First-principles data

1. single Si atom on pristine freestanding graphene: RPBE-D3(0) on r²SCAN+rVV10 geometries (remark: r2SCAN+rVV10 missed the one such barrier measured; bonds of the sheet break open; partly strain, at r2SCAN+rVV10's lattice constant) transition-state energy for permeation relative to the free atom 5.60 eV
2. interstitial O in amorphous In-Zn oxide (In:Zn = 2:1), at a site where it rests at charge 0 as a peroxide ion, with O bonded to In at 2.16 Å, In at 2.36 Å, In at 2.43 Å, In at 2.57 Å, and O bonded to In at 2.20 Å, In at 2.31 Å: HISS (remark: a learned potential made the glass; not checked against measurements, and a related check on crystals missed; a single hole may be bound too weakly; one site in one model; includes a lasting rearrangement of the glass; a lower form of another sort isn't counted) effective correlation energy U -1.02 eV